First-principles data

Formula; Space group; Method; me* (∥ ab) [m0]; c-axis electron effective mass [m0]
PbScPuO₆; P-31c; r2SCAN; 15; 5.2